Computed values

| Crystal | Space group | Method | Remark | Result |
|---|---|---|---|---|
| Li<sub>2</sub>S | P6<sub>3</sub>/mmc, hexagonal | DFT-PBE | - | modulus of rigidity (Hill average) 16.36 GPa; VRH Young's modulus 43.22 GPa; ν<sub>H</sub> 0.321; longitudinal wave velocity of the polycrystalline aggregate 5.879 km s⁻¹; isotropic aggregate V<sub>S</sub> 3.018 km s⁻¹ |
| YScMn2O6 | P-3m1 | MACE-MPA-0 (machine-learned potential) | not the ground state | modulus of rigidity (Hill average) 66.58 GPa; VRH Young's modulus 174.9 GPa; stiffness matrix element C11 226.1 GPa; stiffness matrix element C12 131.2 GPa; stiffness matrix element C13 115.6 GPa; stiffness matrix element C33 229.2 GPa |